First-principles data

r2SCAN+rVV10 with HSE06 band edges gives a vacant Sr site (VSr) in strontium zinc bismuth phosphide (Sr2ZnBiP) in P21/m, No. 11 (Wyckoff 2e, x = 0.19, y = 0.25, z = 0.39) a transition level above valence band (0/-1) of 0.01 eV, a transition level below conduction band (0/-1) of 0.83 eV, a transition level above valence band (-1/-2) of 0.03 eV and a transition level below conduction band (-1/-2) of 0.81 eV.
hybrid DFT (HSE06) gives a vacant Se site (VSe) in O10Sc2Se3 in P21/c, No. 14 (Wyckoff 4e, x = 0.29, y = 0.1, z = 0.05) a transition level above valence band (+1/0) of 2.16 eV, a transition level below conduction band (+1/0) of 3.51 eV, a transition level above valence band (0/-1) of 2.73 eV, a transition level below conduction band (0/-1) of 2.94 eV, a transition level above valence band (-1/-2) of 3.42 eV and a transition level below conduction band (-1/-2) of 2.25 eV.
r2SCAN with HSE06 band edges gives Sn at the As position (SnAs) in AsIrSb in P21/c, No. 14 a transition level above valence band (0/-1) of 0.01 eV and a transition level below conduction band (0/-1) of 1.27 eV.
hybrid DFT (HSE06) gives a vacancy–Sc defect pair (VAl–ScAl) in aluminum nitride (AlN) (remark: Sc_Al–v_Al can rearrange into a lower defect) a transition level above valence band (-2/-3) of 2.77 eV and a transition level below conduction band (-2/-3) of 2.83 eV.
r2SCAN with HSE06 band edges gives a Sn-on-P antisite (SnP) in chalcopyrite BeP2Sn a transition level above valence band (+1/0) of 0.35 eV, a transition level below conduction band (+1/0) of 1.29 eV, a transition level above valence band (0/-1) of 0.91 eV and a transition level below conduction band (0/-1) of 0.73 eV.
hybrid DFT (HSE06) gives an As-on-In antisite (AsIn) in indium aluminum arsenide (InAl2As3) in Cc, No. 9 a transition level above valence band (+2/+1) of 0.54 eV, a transition level below conduction band (+2/+1) of 1.49 eV, a transition level above valence band (+1/0) of 0.94 eV, a transition level below conduction band (+1/0) of 1.10 eV, a transition level above valence band (0/-1) of 2.01 eV and a transition level below conduction band (0/-1) of 0.03 eV.
DD-RSH-CAM gives a vacant O site (VO) in zinc tungsten oxide (Zn2WO4) in C2/c, No. 15 a transition level above valence band (+2/+1) of 0.19 eV, a transition level below conduction band (+2/+1) of 1.93 eV, a transition level above valence band (-1/-2) of 1.40 eV and a transition level below conduction band (-1/-2) of 0.72 eV.
hybrid DFT (HSE06) predicts that a Cd-on-Te antisite (CdTe) in magnesium cadmium telluride (Mg3CdTe4) in P-43m, No. 215 (remark: further charges may be stable) has a transition level above valence band (0/-1) of 2.42 eV and a transition level below conduction band (0/-1) of 0.34 eV.
DD-RSH-CAM gives W on Ta's site in wolframite-type ScTaO4 in P2/c a transition level above valence band (+1/0) of 4.44 eV, a transition level below conduction band (+1/0) of 2.64 eV, a transition level above valence band (-2/-3) of 6.16 eV and a transition level below conduction band (-2/-3) of 0.92 eV.
r2SCAN with HSE06 band edges predicts that F at the S position (FS) in mercury zinc sulfide (Hg2ZnS3) in Cmc21, No. 36 (position 4a, x/a = 0, y/b = 0.36, z/c = 0.85) has a transition level above valence band (+1/0) of 1.25 eV and a transition level below conduction band (+1/0) of 0.01 eV.
DD-RSH-CAM predicts that F at the O position (FO) in rutile GeO2 in P42/mnm, No. 136 has a transition level above valence band (+1/0) of 5.11 eV and a transition level below conduction band (+1/0) of 0.02 eV.
r2SCAN+rVV10 with HSE06 band edges predicts that N at the Se position (NSe) in CuGeInSe4 in I-4, No. 82 has a transition level above valence band (0/-1) of 0.69 eV and a transition level below conduction band (0/-1) of 1.05 eV.
hybrid DFT (HSE06) gives C at the O position (CO) in delafossite AgO2Sc in R-3m, No. 166 a transition level above valence band (+4/+3) of 1.02 eV, a transition level below conduction band (+4/+3) of 2.49 eV, a transition level above valence band (0/-1) of 2.38 eV, a transition level below conduction band (0/-1) of 1.13 eV, a transition level above valence band (-1/-2) of 2.82 eV and a transition level below conduction band (-1/-2) of 0.69 eV.
hybrid DFT (HSE06) predicts that Mg at the Ga position (MgGa) in gallium aluminum oxide (GaAl3O6) in P-1, No. 2 (remark: further charges may be stable) has a transition level above valence band (0/-1) of 0.88 eV and a transition level below conduction band (0/-1) of 4.92 eV.
DD-RSH-CAM gives interstitial C in HfSiO4 in I41/amd (remark: further charges may be stable) a transition level above valence band (-1/-2) of 5.81 eV and a transition level below conduction band (-1/-2) of 3.10 eV.
hybrid DFT (HSE06) predicts that Te at the As position (TeAs) in barium arsenide (Ba3As14) in P21/c, No. 14 (Wyckoff 4e, x = 0.39, y = 0.56, z = 0.82) has a transition level above valence band (+1/0) of 1.25 eV, a transition level below conduction band (+1/0) of 0.51 eV, a transition level above valence band (0/-1) of 1.42 eV and a transition level below conduction band (0/-1) of 0.33 eV.